Relaxed structures from a DFT study of Mg on Hf's site next to Ta on Hf's site in HfO2 (P21/c)

They can include metastable forms and reference structures, such as a clean host or a free molecule. Learned potentials proposed many of the starting structures, and made any amorphous part.

A periodic cell (Hf46MgO96Ta, charge -1), relaxed in HSE06:
144
Lattice="-4.2463 10.3485 -5.2284 4.2463 10.3485 5.2284 11.134 -5.1742 -5.2284" pbc="T T T"
Hf 7.77 7.508 -8.889
O 6.115 6.508 -8.045
O 6.67 3.917 -7.765
O 6.683 9.114 -7.723
O 8.524 1.723 -7.036
O 3.396 6.889 -7.04
O 8.496 6.897 -7.048
Hf 5.152 2.846 -6.759
Hf -0.015 7.974 -6.755
Hf 5.165 7.917 -6.746
Hf 7.341 0.215 -6.319
Mg 7.394 5.333 -6.285
Hf 2.218 5.395 -6.313
Hf 2.241 10.56 -6.314
Hf 7.339 10.564 -6.314
O 9.052 -0.881 -6.022
O 3.919 4.301 -6.03
O -1.197 9.46 -6.021
O 3.941 9.457 -6.019
O 9.063 9.495 -6.031
O 9.128 4.31 -5.936
O 10.904 -3.856 -5.374
O 5.77 1.311 -5.35
O 10.908 1.349 -5.341
O 0.637 6.506 -5.344
O 5.795 6.509 -5.298
O 10.87 6.466 -5.327
O 0.653 11.68 -5.349
O 5.769 11.683 -5.344
O 10.888 11.686 -5.339
O 6.221 3.799 -5.1
O 1.121 9.017 -5.104
O 6.266 9.025 -5.112
O -2.158 11.228 -4.45
O 8.098 0.905 -4.445
O 2.962 6.057 -4.435
O 2.969 11.233 -4.436
O 8.087 11.229 -4.427
O 8.207 6.034 -4.321
Ta 9.737 4.939 -4.168
Hf 4.717 4.974 -4.176
Hf 9.797 -0.224 -4.131
Hf -0.455 10.133 -4.14
Hf 4.679 10.121 -4.149
Hf 9.803 10.132 -4.143
Hf 9.815 15.325 -4.117
Hf 6.874 2.369 -3.729
Hf 12.033 2.373 -3.697
Hf 1.777 7.537 -3.696
Hf 6.904 7.524 -3.723
Hf 12.018 7.538 -3.71
Hf 1.768 12.724 -3.699
Hf 6.914 12.722 -3.689
Hf 12.008 12.756 -3.685
O 8.592 -1.677 -3.399
O 3.497 3.475 -3.412
O 8.638 3.509 -3.436
O 3.485 8.644 -3.4
O 8.619 8.634 -3.422
O -1.638 8.651 -3.391
O -1.644 13.817 -3.414
O 3.487 13.816 -3.414
O 8.593 13.839 -3.406
O 10.442 6.38 -2.779
O 5.337 1.261 -2.742
O 10.451 1.272 -2.731
O 0.207 6.423 -2.728
O 5.332 6.427 -2.715
O 0.205 11.599 -2.728
O 5.332 11.602 -2.731
O 10.462 11.593 -2.726
O 5.329 16.782 -2.737
O 5.795 -1.25 -2.493
O 0.676 3.913 -2.495
O 5.822 3.92 -2.498
O 10.891 3.939 -2.531
O 0.68 9.087 -2.477
O 5.814 9.084 -2.51
O 10.929 9.074 -2.495
O 0.675 14.263 -2.503
O 5.798 14.27 -2.5
O 2.533 1.704 -1.831
O 7.657 1.719 -1.835
O 12.759 1.729 -1.812
O 2.523 6.877 -1.812
O 7.631 6.895 -1.804
O 12.755 6.885 -1.823
O 2.521 12.051 -1.823
O 7.658 12.06 -1.818
O 2.515 17.223 -1.82
Hf -0.892 2.801 -1.524
Hf 4.238 2.811 -1.537
Hf 9.368 2.797 -1.515
Hf -0.901 7.988 -1.512
Hf 4.24 7.974 -1.529
Hf 9.348 7.974 -1.533
Hf -0.966 13.111 -1.539
Hf 4.232 13.153 -1.53
Hf 1.337 0.22 -1.095
Hf 1.331 5.383 -1.08
Hf 6.458 5.392 -1.085
Hf 11.59 5.387 -1.088
Hf 1.332 10.566 -1.083
Hf 6.471 10.572 -1.1
Hf 1.318 15.73 -1.081
O 3.048 4.293 -0.792
O 8.176 4.294 -0.804
O 13.294 4.296 -0.797
O 3.042 9.462 -0.792
O 8.178 9.465 -0.8
O 3.039 14.64 -0.795
O 4.889 6.506 -0.106
O 10.008 6.502 -0.137
O 4.897 11.68 -0.125
O 0.226 3.843 0.119
O 5.365 3.846 0.113
O 10.491 3.839 0.106
O 5.367 9.017 0.108
O 10.49 9.015 0.117
O 0.231 14.178 0.12
O 5.357 14.195 0.115
O 0.243 19.372 0.095
O 0.236 9.051 0.168
O 7.207 6.05 0.799
O 2.08 6.054 0.804
O 12.313 6.053 0.788
O 2.093 11.245 0.783
O 7.208 11.225 0.789
O 2.069 16.406 0.802
Hf 3.792 4.949 1.099
Hf 8.923 4.961 1.083
Hf 3.801 10.137 1.079
Hf 8.922 10.13 1.085
Hf 3.778 15.311 1.088
Hf 6.017 7.542 1.53
Hf 11.161 7.551 1.532
Hf 6.035 12.731 1.521
O 7.73 8.638 1.816
O 2.607 8.652 1.821
O 2.6 13.814 1.821
O 4.441 6.432 2.505
O 4.456 11.609 2.485
O 4.927 9.093 2.719
Hf 3.353 7.987 3.707

A periodic cell (Hf46MgO96Ta, charge -2, net moment 1 μB), relaxed in HSE06:
144
Lattice="-4.2463 10.3485 -5.2284 4.2463 10.3485 5.2284 11.134 -5.1742 -5.2284" pbc="T T T"
Hf 7.779 7.55 -8.929
O 6.213 6.429 -7.951
O 6.684 3.916 -7.728
O 6.698 9.088 -7.725
O 8.511 1.691 -7.052
O 8.533 6.883 -7.056
O 3.407 6.88 -7.045
Hf 5.117 2.805 -6.754
Hf -0.018 7.974 -6.747
Hf 5.121 7.975 -6.748
Hf 7.289 0.154 -6.323
Hf 2.218 5.4 -6.318
Hf 7.343 5.394 -6.316
Hf 2.215 10.56 -6.315
Hf 7.346 10.56 -6.308
O 9.077 9.494 -6.056
O 9.065 -0.873 -6.028
O 3.934 4.309 -6.023
O 9.049 4.297 -6.028
O -1.205 9.468 -6.013
O 3.929 9.455 -6.014
O 10.891 6.508 -5.352
O 10.905 -3.837 -5.343
O 10.902 1.337 -5.343
O 5.77 1.352 -5.343
O 0.64 6.504 -5.336
O 5.788 6.513 -5.322
O 0.645 11.669 -5.346
O 5.763 11.674 -5.348
O 10.903 11.69 -5.342
O 6.25 3.854 -5.112
O 1.11 9.016 -5.094
O 6.273 9.013 -5.117
O 8.089 6.076 -4.454
O 8.113 0.908 -4.44
O 2.953 6.058 -4.427
O -2.167 11.227 -4.429
O 2.97 11.22 -4.434
O 8.085 11.248 -4.438
Hf 9.789 -0.212 -4.145
Hf 4.681 4.969 -4.135
Hf 9.803 4.97 -4.127
Hf -0.458 10.129 -4.13
Hf 4.698 10.105 -4.136
Hf 9.77 10.077 -4.106
Hf 9.787 15.31 -4.15
Hf 6.903 2.361 -3.712
Hf 12.024 2.377 -3.695
Hf 1.767 7.546 -3.688
Ta 6.917 7.516 -3.654
Hf 11.981 7.562 -3.667
Hf 1.794 12.717 -3.706
Hf 6.896 12.72 -3.704
Hf 12.008 12.7 -3.694
O 8.558 8.638 -3.501
O 8.633 -1.706 -3.398
O 3.491 3.467 -3.413
O 8.608 3.48 -3.404
O -1.65 8.634 -3.411
O 3.467 8.654 -3.394
O -1.633 13.807 -3.423
O 3.499 13.816 -3.422
O 8.607 13.829 -3.408
O 5.339 1.252 -2.731
O 10.457 1.251 -2.728
O 0.193 6.424 -2.728
O 5.24 6.428 -2.71
O 10.485 6.384 -2.743
O 0.21 11.605 -2.733
O 5.336 11.599 -2.741
O 10.427 11.606 -2.726
O 5.322 16.787 -2.712
O 5.793 -1.272 -2.463
O 0.685 3.919 -2.5
O 5.805 3.918 -2.504
O 10.931 3.897 -2.487
O 0.658 9.09 -2.486
O 5.811 9.081 -2.5
O 10.958 9.097 -2.53
O 0.683 14.266 -2.506
O 5.808 14.279 -2.501
O 7.538 6.904 -1.872
O 2.52 1.709 -1.814
O 7.649 1.701 -1.819
O 12.772 1.714 -1.819
O 2.501 6.894 -1.804
O 12.789 6.882 -1.815
O 2.526 12.055 -1.823
O 7.638 12.082 -1.814
O 2.513 17.224 -1.816
Mg 9.28 7.924 -1.613
Hf -0.897 2.807 -1.532
Hf 4.241 2.795 -1.535
Hf 9.36 2.807 -1.524
Hf -0.922 7.966 -1.524
Hf 4.241 7.976 -1.529
Hf 4.248 13.144 -1.537
Hf -0.891 13.156 -1.528
Hf 1.332 0.215 -1.085
Hf 1.332 5.39 -1.084
Hf 6.454 5.405 -1.106
Hf 11.546 5.435 -1.085
Hf 6.53 10.527 -1.077
Hf 1.331 10.57 -1.076
Hf 1.321 15.735 -1.08
O 3.051 4.297 -0.804
O 8.177 4.313 -0.812
O 13.29 4.301 -0.794
O 3.038 9.471 -0.792
O 8.205 9.488 -0.786
O 3.05 14.638 -0.8
O 4.876 6.502 -0.104
O 10.031 6.507 -0.079
O 4.893 11.678 -0.115
O 0.243 3.847 0.115
O 5.357 3.828 0.112
O 10.486 3.838 0.114
O 0.229 9.023 0.126
O 5.359 9.013 0.117
O 0.238 14.187 0.099
O 5.369 14.19 0.112
O 0.235 19.373 0.119
O 10.592 9.103 0.217
O 2.076 6.046 0.803
O 7.195 6.054 0.788
O 12.357 6.084 0.79
O 2.074 11.236 0.796
O 7.21 11.232 0.808
O 2.082 16.398 0.794
Hf 8.93 10.092 1.048
Hf 3.798 4.957 1.084
Hf 8.936 4.999 1.066
Hf 3.786 10.146 1.078
Hf 3.788 15.296 1.084
Hf 6.018 7.545 1.529
Hf 11.132 7.565 1.503
Hf 6.024 12.713 1.518
O 2.609 8.64 1.816
O 7.724 8.636 1.836
O 2.614 13.808 1.817
O 4.444 6.427 2.501
O 4.455 11.605 2.499
O 4.92 9.094 2.734
Hf 3.343 7.986 3.711

A periodic cell (Hf46MgO96Ta, charge -3, net moment 2 μB), relaxed in HSE06:
144
Lattice="-4.2463 10.3485 -5.2284 4.2463 10.3485 5.2284 11.134 -5.1742 -5.2284" pbc="T T T"
Hf 7.796 7.517 -8.902
O 6.157 6.454 -7.968
O 6.692 3.865 -7.79
O 6.692 9.091 -7.727
O 8.524 1.682 -7.059
O 8.539 6.925 -7.069
O 3.382 6.877 -7.039
Hf 5.142 2.843 -6.755
Hf -0.008 7.977 -6.76
Hf 5.143 7.948 -6.744
Hf 7.338 0.214 -6.322
Hf 2.207 5.389 -6.297
Ta 7.289 5.41 -6.286
Hf 2.226 10.569 -6.324
Hf 7.343 10.577 -6.326
O 8.995 4.294 -6.115
O 9.049 -0.901 -6.019
O 3.885 4.272 -5.995
O -1.187 9.475 -6.042
O 3.933 9.466 -6.025
O 9.061 9.487 -6.021
O 5.775 1.319 -5.362
O 10.933 6.557 -5.359
O 10.909 -3.853 -5.344
O 10.868 1.333 -5.337
O 0.626 6.508 -5.343
O 5.612 6.514 -5.289
O 0.65 11.679 -5.348
O 5.777 11.687 -5.347
O 10.899 11.694 -5.346
O 6.229 3.822 -5.109
O 1.121 9.012 -5.12
O 6.258 9.028 -5.118
O 8.005 6.09 -4.478
O -2.146 11.225 -4.453
O 8.084 0.858 -4.435
O 2.92 6.028 -4.404
O 2.96 11.227 -4.431
O 8.093 11.251 -4.438
Mg 9.69 5.029 -4.261
Hf 4.679 10.131 -4.152
Hf 9.808 -0.226 -4.136
Hf 4.683 4.965 -4.145
Hf -0.45 10.122 -4.141
Hf 9.798 10.131 -4.136
Hf 9.814 15.305 -4.134
Hf 6.97 2.406 -3.698
Hf 11.974 2.435 -3.711
Hf 1.755 7.54 -3.688
Hf 6.906 7.519 -3.73
Hf 11.986 7.502 -3.7
Hf 1.764 12.715 -3.692
Hf 6.897 12.726 -3.7
Hf 12.024 12.729 -3.701
O -1.613 8.605 -3.452
O 8.608 -1.706 -3.402
O 3.481 3.462 -3.398
O 8.64 3.454 -3.399
O 3.483 8.636 -3.418
O 8.613 8.654 -3.405
O -1.635 13.825 -3.431
O 3.476 13.815 -3.404
O 8.584 13.852 -3.391
O 10.455 1.239 -2.731
O 5.335 1.262 -2.731
O 0.209 6.409 -2.726
O 5.318 6.431 -2.703
O 10.474 6.432 -2.692
O 0.202 11.6 -2.743
O 5.328 11.618 -2.736
O 10.447 11.595 -2.736
O 5.319 16.782 -2.724
O 5.807 -1.252 -2.503
O 0.677 3.905 -2.488
O 5.804 3.924 -2.492
O 0.675 9.096 -2.512
O 5.785 9.118 -2.496
O 10.937 9.088 -2.496
O 0.679 14.268 -2.498
O 5.785 14.27 -2.479
O 11.036 3.829 -2.392
O 2.524 1.708 -1.817
O 7.653 1.702 -1.809
O 12.8 1.686 -1.832
O 12.805 6.844 -1.828
O 2.514 6.896 -1.809
O 7.636 6.889 -1.814
O 2.514 12.049 -1.819
O 7.656 12.059 -1.823
O 2.519 17.234 -1.815
Hf 9.37 2.847 -1.57
Hf -0.899 2.795 -1.527
Hf 4.239 2.806 -1.531
Hf 9.378 7.939 -1.547
Hf -0.94 8.045 -1.486
Hf 4.233 7.988 -1.533
Hf -0.911 13.137 -1.52
Hf 4.217 13.14 -1.523
Hf 1.335 0.211 -1.091
Hf 1.314 5.407 -1.076
Hf 6.458 5.398 -1.088
Hf 11.572 5.373 -1.111
Hf 1.284 10.549 -1.053
Hf 6.483 10.567 -1.095
Hf 1.323 15.731 -1.081
O 3.046 4.31 -0.807
O 8.163 4.301 -0.779
O 13.317 4.288 -0.782
O 3.056 9.481 -0.801
O 8.184 9.467 -0.798
O 3.043 14.642 -0.799
O 4.888 6.516 -0.109
O 10.004 6.494 -0.097
O 4.903 11.676 -0.121
O 0.239 3.84 0.12
O 5.355 3.846 0.118
O 0.27 9.019 0.087
O 5.376 9.018 0.113
O 10.495 9 0.113
O 0.24 14.219 0.133
O 5.343 14.185 0.13
O 0.261 19.373 0.093
O 10.475 3.86 0.151
O 2.067 6.074 0.79
O 7.199 6.057 0.802
O 12.338 6.059 0.788
O 2.102 11.234 0.795
O 7.214 11.227 0.799
O 2.076 16.387 0.792
Hf 3.771 4.971 1.083
Hf 8.916 4.957 1.097
Hf 3.793 10.131 1.075
Hf 8.943 10.143 1.076
Hf 3.777 15.298 1.104
Hf 11.159 7.534 1.529
Hf 6.021 7.551 1.528
Hf 6.025 12.722 1.531
O 2.619 8.641 1.809
O 7.741 8.643 1.812
O 2.599 13.807 1.825
O 4.455 6.43 2.497
O 4.461 11.597 2.495
O 4.934 9.09 2.719
Hf 3.342 7.977 3.691

A periodic cell (Hf46MgO96Ta, charge -1), relaxed in DD-r2SCAN (22% exact exchange):
144
Lattice="-4.2408 10.328 -5.2028 4.2408 10.328 5.2028 11.0645 -5.164 -5.2028" pbc="T T T"
Hf 7.702 7.496 -8.844
O 6.056 6.491 -7.997
O 6.62 3.913 -7.729
O 6.632 9.098 -7.69
O 8.446 1.739 -6.984
O 3.343 6.896 -6.988
O 8.417 6.899 -6.992
Hf 5.109 2.838 -6.725
Hf 5.119 7.901 -6.712
Hf -0.034 7.956 -6.721
Hf 7.283 0.212 -6.288
Mg 7.333 5.321 -6.253
Hf 2.186 5.382 -6.281
Hf 2.207 10.537 -6.283
Hf 7.282 10.541 -6.283
O 9.004 -0.858 -6.011
O 3.894 4.311 -6.017
O -1.197 9.461 -6.008
O 3.915 9.458 -6.006
O 9.014 9.498 -6.019
O 9.074 4.32 -5.92
O 10.828 -3.846 -5.341
O 5.718 1.312 -5.318
O 10.83 1.347 -5.309
O 0.61 6.496 -5.311
O 5.744 6.5 -5.269
O 10.792 6.454 -5.293
O 0.626 11.66 -5.317
O 5.717 11.663 -5.312
O 10.812 11.666 -5.307
O 6.184 3.794 -5.081
O 1.106 8.998 -5.084
O 6.224 9.006 -5.091
O 8.032 0.886 -4.406
O 2.921 6.027 -4.396
O -2.174 11.188 -4.412
O 2.926 11.193 -4.397
O 8.019 11.186 -4.387
O 8.133 6.001 -4.28
Hf 4.683 4.967 -4.156
Hf 9.738 -0.219 -4.111
Ta 9.676 4.933 -4.148
Hf -0.464 10.117 -4.119
Hf 4.644 10.106 -4.127
Hf 9.743 10.116 -4.121
Hf 9.756 15.298 -4.095
Hf 6.828 2.369 -3.71
Hf 11.96 2.373 -3.679
Hf 1.754 7.525 -3.677
Hf 6.856 7.514 -3.705
Hf 11.945 7.527 -3.69
Hf 1.745 12.703 -3.68
Hf 6.866 12.701 -3.671
Hf 11.936 12.735 -3.667
O 8.551 -1.691 -3.399
O 3.482 3.451 -3.412
O 8.598 3.482 -3.433
O -1.628 8.617 -3.39
O 3.47 8.609 -3.399
O 8.58 8.597 -3.423
O -1.634 13.768 -3.412
O 3.472 13.77 -3.413
O 8.555 13.79 -3.408
O 10.373 6.367 -2.759
O 5.296 1.258 -2.722
O 10.384 1.268 -2.712
O 0.189 6.41 -2.708
O 5.291 6.413 -2.697
O 0.188 11.575 -2.707
O 5.29 11.578 -2.711
O 10.395 11.569 -2.708
O 5.287 16.747 -2.717
O 5.764 -1.245 -2.486
O 0.67 3.908 -2.487
O 5.791 3.915 -2.49
O 10.835 3.935 -2.523
O 0.674 9.071 -2.47
O 5.784 9.069 -2.502
O 10.873 9.06 -2.488
O 0.669 14.237 -2.494
O 5.767 14.244 -2.493
O 2.501 1.721 -1.806
O 7.6 1.734 -1.808
O 12.675 1.748 -1.784
O 2.49 6.883 -1.785
O 7.574 6.903 -1.778
O 12.672 6.892 -1.796
O 2.488 12.047 -1.795
O 7.601 12.057 -1.791
O 2.483 17.208 -1.793
Hf -0.892 2.792 -1.516
Hf 4.213 2.803 -1.528
Hf 9.317 2.789 -1.507
Hf -0.903 7.971 -1.503
Hf 4.216 7.955 -1.52
Hf 9.298 7.956 -1.525
Hf -0.966 13.082 -1.528
Hf 4.207 13.125 -1.521
Hf 1.325 0.217 -1.09
Hf 1.318 5.37 -1.074
Hf 6.42 5.379 -1.079
Hf 11.527 5.374 -1.082
Hf 1.319 10.542 -1.077
Hf 6.434 10.549 -1.094
Hf 1.305 15.696 -1.075
O 3.042 4.303 -0.803
O 8.145 4.305 -0.815
O 13.239 4.308 -0.811
O 3.038 9.464 -0.805
O 8.149 9.466 -0.813
O 3.033 14.631 -0.807
O 4.856 6.495 -0.1
O 9.951 6.492 -0.13
O 4.865 11.66 -0.119
O 0.23 3.832 0.116
O 5.344 3.836 0.109
O 10.445 3.83 0.101
O 5.346 8.998 0.103
O 10.445 8.996 0.112
O 0.233 14.146 0.115
O 5.336 14.166 0.11
O 0.247 19.332 0.091
O 0.239 9.029 0.161
O 2.055 6.022 0.819
O 7.159 6.019 0.813
O 12.241 6.022 0.803
O 2.069 11.203 0.798
O 7.16 11.184 0.803
O 2.046 16.355 0.816
Hf 3.776 4.942 1.095
Hf 8.883 4.955 1.079
Hf 3.786 10.12 1.075
Hf 8.882 10.115 1.08
Hf 3.762 15.285 1.085
Hf 5.989 7.531 1.522
Hf 11.107 7.54 1.525
Hf 6.007 12.709 1.514
O 2.612 8.615 1.795
O 7.71 8.603 1.79
O 2.605 13.768 1.795
O 4.419 6.418 2.498
O 4.433 11.585 2.479
O 4.916 9.078 2.702
Hf 3.347 7.969 3.69

A periodic cell (Hf46MgO96Ta, charge -2, net moment 1 μB), relaxed in DD-r2SCAN (22% exact exchange):
144
Lattice="-4.2408 10.328 -5.2028 4.2408 10.328 5.2028 11.0645 -5.164 -5.2028" pbc="T T T"
Hf 7.715 7.539 -8.886
O 6.154 6.415 -7.908
O 6.636 3.911 -7.695
O 6.65 9.073 -7.693
O 8.438 1.708 -7
O 3.357 6.887 -6.992
O 8.458 6.89 -7.005
Hf 5.074 2.796 -6.72
Hf -0.035 7.957 -6.713
Hf 5.079 7.957 -6.714
Hf 7.237 0.153 -6.293
Hf 2.188 5.387 -6.287
Hf 7.288 5.381 -6.285
Hf 2.185 10.536 -6.285
Hf 7.292 10.536 -6.277
O 9.019 -0.851 -6.016
O 3.912 4.32 -6.011
O 9.003 4.308 -6.017
O -1.202 9.469 -6.001
O 3.907 9.458 -6.002
O 9.029 9.496 -6.043
O 10.83 -3.827 -5.312
O 10.828 1.337 -5.312
O 5.722 1.351 -5.312
O 0.616 6.495 -5.305
O 5.738 6.501 -5.292
O 10.817 6.498 -5.321
O 0.621 11.649 -5.315
O 5.714 11.654 -5.317
O 10.828 11.669 -5.31
O 6.212 3.844 -5.092
O 1.097 8.997 -5.075
O 6.232 8.993 -5.095
O 8.049 0.889 -4.4
O 2.912 6.026 -4.388
O 8.027 6.044 -4.419
O -2.183 11.186 -4.39
O 2.93 11.181 -4.396
O 8.02 11.207 -4.399
Hf 9.732 -0.208 -4.124
Hf 4.648 4.963 -4.115
Hf 9.746 4.965 -4.106
Hf -0.465 10.113 -4.11
Hf 4.665 10.092 -4.115
Hf 9.716 10.064 -4.085
Hf 9.73 15.284 -4.129
Hf 6.858 2.361 -3.693
Hf 11.954 2.376 -3.677
Hf 1.747 7.535 -3.67
Hf 1.773 12.697 -3.688
Hf 6.851 12.699 -3.686
Hf 11.939 12.681 -3.677
Ta 6.875 7.506 -3.634
Hf 11.911 7.55 -3.648
O 8.528 8.606 -3.498
O 8.595 -1.721 -3.399
O 3.479 3.441 -3.415
O 8.57 3.455 -3.404
O -1.636 8.598 -3.412
O 3.454 8.619 -3.395
O -1.62 13.761 -3.424
O 3.486 13.771 -3.422
O 8.57 13.783 -3.408
O 5.299 1.247 -2.713
O 10.393 1.248 -2.709
O 0.18 6.41 -2.709
O 5.204 6.41 -2.691
O 10.418 6.373 -2.724
O 0.195 11.582 -2.714
O 5.297 11.576 -2.722
O 10.365 11.583 -2.708
O 5.282 16.753 -2.694
O 5.765 -1.267 -2.457
O 0.682 3.914 -2.494
O 5.778 3.913 -2.497
O 10.878 3.894 -2.48
O 0.656 9.075 -2.479
O 5.78 9.068 -2.49
O 10.905 9.083 -2.521
O 0.679 14.241 -2.498
O 5.779 14.254 -2.494
O 2.49 1.726 -1.787
O 7.593 1.718 -1.792
O 12.691 1.731 -1.793
O 2.471 6.901 -1.778
O 7.486 6.908 -1.846
O 12.71 6.887 -1.789
O 2.496 12.051 -1.797
O 7.582 12.078 -1.787
O 2.482 17.21 -1.789
Mg 9.235 7.907 -1.604
Hf -0.894 2.799 -1.524
Hf 4.219 2.788 -1.527
Hf 9.312 2.799 -1.516
Hf -0.918 7.948 -1.516
Hf 4.218 7.959 -1.521
Hf -0.889 13.128 -1.52
Hf 4.225 13.116 -1.529
Hf 1.322 0.212 -1.08
Hf 1.322 5.376 -1.079
Hf 6.42 5.393 -1.099
Hf 11.485 5.422 -1.081
Hf 1.32 10.547 -1.071
Hf 6.495 10.503 -1.073
Hf 1.311 15.701 -1.075
O 3.049 4.309 -0.818
O 8.149 4.323 -0.824
O 13.237 4.311 -0.807
O 3.036 9.472 -0.805
O 8.177 9.485 -0.8
O 3.047 14.629 -0.813
O 4.847 6.494 -0.098
O 9.976 6.498 -0.076
O 4.864 11.658 -0.11
O 0.25 3.838 0.109
O 5.338 3.821 0.107
O 10.442 3.83 0.109
O 0.237 9.004 0.12
O 5.34 8.995 0.113
O 0.244 14.158 0.095
O 5.35 14.161 0.106
O 0.242 19.333 0.113
O 10.546 9.081 0.207
O 2.056 6.015 0.816
O 7.149 6.024 0.803
O 12.285 6.051 0.804
O 2.054 11.196 0.809
O 7.164 11.189 0.821
O 2.061 16.347 0.807
Hf 8.893 10.075 1.042
Hf 3.785 4.951 1.079
Hf 8.897 4.993 1.062
Hf 3.773 10.13 1.073
Hf 3.776 15.269 1.079
Hf 5.992 7.534 1.521
Hf 11.081 7.553 1.495
Hf 5.999 12.691 1.51
O 2.617 8.605 1.789
O 7.705 8.602 1.812
O 2.62 13.763 1.792
O 4.424 6.414 2.495
O 4.436 11.581 2.492
O 4.911 9.079 2.716
Hf 3.34 7.967 3.693

A periodic cell (Hf46MgO96Ta, charge -3, net moment 2 μB), relaxed in DD-r2SCAN (22% exact exchange):
144
Lattice="-4.2408 10.328 -5.2028 4.2408 10.328 5.2028 11.0645 -5.164 -5.2028" pbc="T T T"
Hf 7.731 7.506 -8.859
O 6.101 6.44 -7.926
O 6.633 3.857 -7.753
O 6.641 9.076 -7.693
O 8.449 1.697 -7.007
O 3.332 6.884 -6.986
O 8.468 6.933 -7.02
Hf 5.095 2.827 -6.72
Hf 5.096 7.932 -6.711
Hf -0.027 7.959 -6.725
Hf 7.283 0.21 -6.291
Hf 2.175 5.375 -6.266
Ta 7.241 5.395 -6.251
Hf 2.194 10.545 -6.292
Hf 7.287 10.552 -6.294
O 8.962 4.298 -6.093
O 9.002 -0.88 -6.005
O 3.862 4.282 -5.985
O -1.185 9.477 -6.029
O 3.908 9.466 -6.012
O 9.014 9.487 -6.008
O 10.833 -3.843 -5.313
O 5.724 1.315 -5.33
O 10.795 1.33 -5.305
O 0.601 6.497 -5.31
O 5.566 6.511 -5.258
O 10.858 6.543 -5.326
O 0.625 11.658 -5.316
O 5.725 11.666 -5.316
O 10.824 11.673 -5.312
O 6.181 3.805 -5.085
O 1.107 8.993 -5.099
O 6.218 9.007 -5.098
O 8.018 0.838 -4.395
O 2.88 5.997 -4.366
O 7.951 6.067 -4.432
O -2.162 11.186 -4.415
O 2.919 11.185 -4.392
O 8.026 11.209 -4.399
Mg 9.637 5.02 -4.235
Hf 9.749 -0.221 -4.114
Hf 4.65 4.958 -4.125
Hf -0.459 10.106 -4.118
Hf 4.646 10.114 -4.13
Hf 9.74 10.114 -4.115
Hf 9.754 15.277 -4.111
Hf 6.923 2.404 -3.68
Hf 11.906 2.431 -3.693
Hf 1.735 7.529 -3.67
Hf 6.861 7.506 -3.71
Hf 11.915 7.49 -3.682
Hf 1.743 12.692 -3.674
Hf 6.849 12.703 -3.682
Hf 11.954 12.707 -3.68
O -1.603 8.57 -3.451
O 8.567 -1.721 -3.403
O 3.467 3.436 -3.399
O 8.6 3.433 -3.398
O 3.47 8.599 -3.418
O 8.571 8.623 -3.4
O -1.621 13.779 -3.432
O 3.463 13.767 -3.403
O 8.542 13.803 -3.392
O 10.391 1.236 -2.711
O 5.295 1.257 -2.712
O 0.194 6.395 -2.707
O 5.278 6.414 -2.685
O 10.409 6.417 -2.674
O 0.187 11.575 -2.723
O 5.286 11.591 -2.717
O 10.381 11.569 -2.716
O 5.279 16.745 -2.704
O 5.777 -1.248 -2.494
O 0.673 3.9 -2.48
O 5.774 3.918 -2.483
O 0.672 9.08 -2.504
O 5.756 9.101 -2.488
O 10.883 9.072 -2.488
O 0.676 14.242 -2.489
O 5.756 14.242 -2.472
O 10.978 3.827 -2.389
O 2.493 1.725 -1.79
O 7.596 1.719 -1.782
O 12.719 1.701 -1.804
O 2.483 6.9 -1.784
O 7.578 6.896 -1.783
O 12.723 6.851 -1.799
O 2.483 12.044 -1.792
O 7.598 12.051 -1.797
O 2.487 17.22 -1.786
Hf 9.321 2.839 -1.562
Hf -0.897 2.786 -1.519
Hf 4.215 2.798 -1.523
Hf 9.327 7.921 -1.537
Hf -0.933 8.023 -1.477
Hf 4.209 7.968 -1.524
Hf -0.908 13.108 -1.51
Hf 4.193 13.111 -1.514
Hf 1.324 0.209 -1.085
Hf 1.304 5.392 -1.07
Hf 6.421 5.383 -1.082
Hf 11.509 5.36 -1.106
Hf 6.445 10.54 -1.088
Hf 1.312 15.697 -1.074
Hf 1.273 10.524 -1.046
O 3.044 4.32 -0.82
O 8.132 4.31 -0.789
O 13.262 4.299 -0.795
O 3.053 9.481 -0.813
O 8.153 9.466 -0.808
O 3.04 14.634 -0.812
O 4.857 6.505 -0.103
O 9.948 6.483 -0.091
O 4.873 11.655 -0.114
O 0.244 3.83 0.115
O 5.336 3.836 0.113
O 10.43 3.85 0.144
O 0.283 8.995 0.084
O 5.356 8.997 0.109
O 10.45 8.979 0.108
O 0.245 14.187 0.128
O 5.324 14.155 0.124
O 0.265 19.333 0.091
O 2.048 6.042 0.804
O 7.151 6.023 0.819
O 12.266 6.027 0.803
O 2.082 11.193 0.81
O 7.167 11.185 0.813
O 2.053 16.335 0.807
Hf 8.876 4.95 1.093
Hf 3.759 4.964 1.079
Hf 3.78 10.113 1.072
Hf 8.903 10.125 1.072
Hf 3.763 15.271 1.1
Hf 5.995 7.538 1.522
Hf 11.106 7.522 1.522
Hf 5.999 12.7 1.523
O 2.626 8.603 1.785
O 7.722 8.605 1.788
O 2.605 13.76 1.8
O 4.435 6.415 2.492
O 4.44 11.572 2.488
O 4.924 9.075 2.703
Hf 3.339 7.959 3.676
